Calculations on a neutral missing Hf atom (VHf) in CHfN2Zr2 (space group P3m1) (24 atoms per supercell) with PBEsol yield a D(E) averaged from about 0.4 eV below to about 0.4 eV above EF of 0.186 states/eV per atom. With vdW-DF-cx, we obtain for the (11-20) surface of 9R Li (space group R-3m) (6.1 Å film) a D(E) averaged from about 0.4 eV below to about 0.4 eV above EF of 0.550 states/eV per atom. With LDA, we obtain for S3SeTiZr (space group P3m1) a D(E) averaged from about 0.4 eV below to about 0.4 eV above EF of 0.279 states/eV per atom. With r2SCAN, we obtain for Al6Co2NiPtRh2 (space group Imm2) a D(E) averaged from about 0.4 eV below to about 0.4 eV above EF of 0.310 states/eV per atom, an electron spin polarization in an energy window around EF of 20.24 % and a largest local magnetic moment (spin contribution) of 1.184 μB.